Calculated properties

Within DFT-HSE06, Zn3O(SO4)2 in Cmcm is found to have a calculated E_g (direct) of 5.62 eV and a bandgap calculated with spin–orbit coupling (SOC) of 5.61 eV.
Within DFT-r2SCAN, Ti3Cu2In3 in P-62m is found to have a magnetization of 0.004 T and a spin polarization at E_F of -35 %.
zirconium diphosphide in P4/nmm, #129 was studied in DFT-r2SCAN, where its imaginary part of the dielectric constant due to interband transitions at 3 eV equals 17 and its imaginary part of the dielectric constant due to interband transitions at 5 eV equals 15.
Within r²SCAN+U+rVV10, monoclinic chromic iodide is found to have an average QTAIM atomic volume of Cr of 11.6 Å³ and an average QTAIM atomic volume of I of 42.2 Å³.
Au12Zn6In in R-3, #148 was studied in DFT-r2SCAN, where its 5p-projected electron count per In site in the occupied bands equals 2.6 and its barycentre of the filled part of the In 5p band referenced to the Fermi energy equals -4.14 eV.
Na2Li2SeS in P4mm, #99 was studied in DFT-HSE06, where its calculated E_g (direct) equals 3.71 eV and its bandgap calculated with spin–orbit coupling (SOC) equals 3.62 eV.
HoTmO2(CN2) in P3m1 was studied in DFT-r2SCAN, where its cell volume per atom equals 13.4 A^3/atom.
Within DFT-HSE06, C13H9AuCl3N in P-1 is found to have a calculated E_g (direct) of 2.14 eV, a bandgap calculated with spin–orbit coupling (SOC) of 2.14 eV and a calculated spin-orbit-corrected direct band-gap energy of 2.21 eV.